1. YPt2Sn, (10-10) film, about 12 Å thick: DFT (PBEsol) lattice parameter along the a axis 4.511 Å, b 8.957 Å, average nearest-neighbour interatomic distance 2.714 Å, z_max − z_min of the atomic positions 10.05 Å
2. As2MgO6(11-20) surface in P-31m, #162, 7.2 Å film: HSEsol CBM depth below vacuum 5.05 eV
3. As3Ba2Ta in Cmcm, #63, neutral As on the Ta site, 24-atom cell, from the pure elements: DFT (PBEsol) formation energy 2.74 eV
4. Co5Cu7 in Cmmm, #65: HSE06 hybrid DFT magnetic moment 0.82 μB per atom
5. La3ScO in R-3m, S substituting for O, 1 in 7: DFT (PBEsol) substitutional energy 2.68 eV
6. Cu11Ga3 in Pm, #6: HSE06 hybrid DFT density of states within about 0.4 eV of the Fermi energy 0.234 states/eV per atom
7. V3W5 in Im-3m, #229, Zr on the W site (next to 8 W), 1 in 20: r2SCAN meta-GGA density of states within about 0.4 eV of the Fermi energy 0.724 states/eV per atom
8. SrMgPt2Zn in I-4m2, neutral Zn-on-Mg antisite, 25-atom cell: DFT (PBEsol) density of states within about 0.4 eV of the Fermi energy 0.354 states/eV per atom
9. Br4Cs2F2Ta(110) surface in C2/m, #12, 12.2 Å film: WC workfunction 3.44 eV
10. HgSnYb in P63mc, #186: DFT (PBEsol) V/N 24.8 Å3/atom
11. BrHK2O in P21/m, #11: DFT (PBEsol) V/N 22.4 Å3/atom
12. BaAuO2 in C2/m: r2SCAN+D3(BJ)-ATM calculated energy band gap 1.58 eV
13. InRu3Sc4 in P4/mmm, #123, Mg on the Sc site, 1 in 16: r2SCAN+SOC density of states within about 0.4 eV of the Fermi energy 0.501 states/eV per atom
14. Cu4Ti3 in I4/mmm, #139, W on the Ti site (10-fold site), 1 in 15: MACE-MPA-0 (machine-learned potential) substitutional energy 1.67 eV
15. ordered Mg0.125Cd0.875O in P3m1, #156, Au on the Cd site (site 2 of 3), 1 in 21: r2SCAN meta-GGA lattice parameter along the a axis 7.152 Å, c 5.551 Å, mean dopant-site bond length (CN = 4) 2.353 Å, relative change in volume per atom -0.296 %
16. FeGaMn2, slab cut parallel to the (110) plane, about 8 Å thick, with Al for the outermost Ga: HSE06 hybrid DFT (remark: doubtful) workfunction 4.46 eV
17. H2HfSe in R3m, #160, As on the Se site, 1 in 16: BLYP calculated maximum bandgap in the neighbourhood of the Fermi energy 0.734 eV, calculated energy gap between occupied and unoccupied states 0.000 eV
18. hafnium germanate in I41/a, #88, Ir on the Ge site, 25% Ir: revTPSS (remark: doubtful) calculated maximum bandgap in the neighbourhood of the Fermi energy 1.499 eV
19. Co3RuSi8 in Fmmm, #69, neutral Ru on the Si site, 24-atom cell: r2SCAN meta-GGA density of states within about 0.4 eV of the Fermi energy 0.400 states/eV per atom
20. AsGa3NSb(010) surface in Imm2, #44, 7.8 Å film: DFT (PBEsol) workfunction 3.90 eV
21. CaLa5 in P4/mmm, #123: DFT (PBEsol) (remark: without LO-TO splitting) top zone-centre optical mode 134 cm⁻¹
22. Au2Cu3InSn6(10-10) surface in P-3m1, #164, 11.2 Å film: HSE12 workfunction 4.29 eV
23. indium(III) oxide(001) surface in C2/m, #12, 13.2 Å film: DFT (PBEsol) ionization potential (IP) 6.57 eV [measured: In2O3 (Ia-3): ionisation energy 8.15 eV]
24. ordered Sn0.25Ge0.75Te in Pm, #6, neutral vacant Sn site, 32-atom cell, from the pure elements: SevenNet-l3i5 (machine-learned potential) (remark: doubtful: it includes the strain energy of another functional's geometry) formation energy 0.45 eV